Calculated properties

compound, space group, case, functional, remark, result
hexagonal BaPdAg, No. 187, "substitutional cadmium on the silver site (CdAg), 1/12 substitution", HSE06, -, ΔE_sub -0.36 eV
triclinic Sc3PTe, No. 2, "neutral interstitial oxygen (O_i), vs. pure elements, 30 atoms/cell", r²SCAN+D3(BJ), -, ΔE_f -5.69 eV
trigonal V3WAl2C2, No. 156, -, r²SCAN+rVV10, -, electronic density of states near the Fermi level (within about 0.4 eV) 0.550 states/eV per atom
Sc2HfPd3Ge3, Amm2, "neutral Sc-on-Pd antisite (4-fold site), 36-atom cell, from the pure elements", HSE06, doubtful: it includes the strain energy of another functional's geometry, ΔE_f 0.90 eV
(001) orthorhombic ScPtGe surface, No. 62, 11.1 Å slab, r2SCAN, doubtful, electronic density of states near the Fermi level (within about 0.2 eV) 0.468 states/eV per atom
cubic lead polonide (PbPo), No. 225, "neutral interstitial hydrogen (H_i), 32 atoms per supercell", r2SCAN, -, maximum atomic displacement in the host lattice 0.415 Å
monoclinic Cu8Ti2Pt, No. 12, -, PET-OMat-S (machine-learned potential), -, E_form -0.09 eV per atom
rhombohedral Ti2In2N, No. 166, -, r2SCAN, -, volume per atom 16.4 Å³ per atom